Q: What does DFT-HSE06 give for a neutral missing hafnium atom in Hf3GeO8 (P-43m) (24-atom cell)?
A: The calculated max. energy gap near EF is 3.932 eV, the calculated occupied-unoccupied gap is 1.078 eV, the total spin moment ms of the cell is 4 μB and the maximum atom-resolved spin moment is 0.667 μB.

Q: What does DFT-r2SCAN give for zinc-blende GaP?
A: The calculated max. energy gap near EF is 1.932 eV and the calculated occupied-unoccupied gap is 1.932 eV.
Experiment gives it a band gap of 2.24 eV (300 K).

Task: estimate the DFT-PBEsol result for InAl2As2Sb (Imm2).
Answer: calculated max. energy gap near EF 0.430 eV and calculated occupied-unoccupied gap 0.430 eV

Q: What does DFT-PBEsol give for a neutral missing hafnium atom in HfGeO4 (Cmmm) (24-atom cell) (remark: doubtful: the moment doesn't fit the electron count, so bands are partly filled on this k-mesh)?
A: The calculated max. energy gap near EF is 1.739 eV and the calculated occupied-unoccupied gap is 0.000 eV.